Computed values

crystal & space group & functional & volume [Å3/atom] \\
\hline
CsHg2Cl5 & P31m & r2SCAN+rVV10 & 30.4 \\
Bi2 Na4 Sr1 & No. 166 & r2SCAN+rVV10 & 31.0 \\